DFT results

Crystal & Symmetry & Case & Theory & Remark & Result \\
\hline
B2Mo5P(110) surface & I4/mcm & outermost layer a half-occupied layer of Mo, subsurface B & DFT-r2SCAN & - & work function 4.25 eV \\
ordered MgSiAs1.5P0.5 & C2 & antisite As on the P sublattice, at the chemical potential limit most favorable to the defect & r2SCAN with HSE06 band edges & - & formation energy with Fermi level in mid gap 0.01 eV \\
xenotime terbium orthophosphate & - & S substitutional on O & r2SCAN with HSE06 band edges & further charges may be stable; 4f levels left out & transition level above valence band (+2/0) 1.53 eV; transition level below conduction band (+2/0) 6.34 eV; transition level above valence band (0/-2) 6.22 eV; transition level below conduction band (0/-2) 1.66 eV \\
KLiSe & P4/nmm & neutral vacancy on the Se sublattice, selenium chemical potential at its upper limit & DFT-r2SCAN & - & unrelaxed formation energy 5.09 eV; change of net moment 0.0 μB \\
BaGe4O9 & P321 & Ba migration by the vacancy mechanism, charge: 2, path: the easiest that leads in all three directions & r2SCAN on a learned potential's paths & - & migration barrier in all three directions 4.61 eV \\
HfZrO4 & Pc & La on Zr's site next to Y on Hf's site, an ordered alloy & DFT-HSE06 & - & binding energy (positive if they attract) (Fermi level at mid-gap) -0.10 eV; binding energy (positive if they attract) (Fermi level at the conduction band's bottom) -0.10 eV; binding energy (positive if they attract) (between neutral defects) 0.71 eV \\
BaO5PtSm2 & P4/mbm & N substitutional on O, Wyckoff position 8k (0.36, 0.86, 0.26), at the defect's most favourable chemical potential limit & r2SCAN with HSE06 band edges & - & formation energy with Fermi level at valence band top (charge 0) 3.22 eV; formation energy with Fermi level at valence band top (charge -1) 4.86 eV \\
stannite-type CFTSe(110) surface & - & outermost layer a half-occupied layer of Se, subsurface FeSnSe2, from the bulk band edges & DFT-HSE06 & - & electron affinity 4.54 eV \\
B4CrY(010) surface & Pbam & outermost layer 2 B, subsurface Y & DFT-r2SCAN & - & outer atoms move out from slab middle (B) -0.13 Å \\
zinc-blende Si0.5Ge0.5 & - & vacancy on the Si sublattice, long-range-ordered alloy & DFT-r2SCAN & - & transition level above valence band (+1/0) 0.04 eV; transition level above valence band (0/-1) 0.22 eV; transition level above valence band (-1/-2) 0.65 eV; transition level above valence band (-2/-3) 0.86 eV \\
InMo6Te6 & C2/m & - & r2SCAN+rVV10 & - & exfoliation energy 21.7 meV/Å²; exfoliation energy 78 meV/atom; layer states at Fermi level 0.44 per eV per atom; layer work function 4.88 eV; layer thickness between outermost nuclei 6.39 Å \\
half-Heusler YPdSb & F-43m & (110) surface, ending in YPdSb over YPdSb, from the bulk band edges & DFT-r2SCAN & - & electron affinity 3.34 eV \\
Co2HfSi2(001) surface & I4/mmm & outermost layer Si, subsurface 2 Co & DFT-r2SCAN & - & work function 4.53 eV \\
Mn0.25Mo0.75O2 & P42/mnm & disordered solid solution & r2SCAN+U & - & formation energy -2.02 eV per atom \\
C14H14Cl2N4Pb & P2/c & - & r2SCAN+rVV10 & - & volume 11.6 Å³ per atom \\
O19Ru4Sr7(100) surface & C2/m & outermost layer 2 O, subsurface SrO & DFT-r2SCAN & - & moment within spheres of topmost atoms (Ru) 0.60 μB \\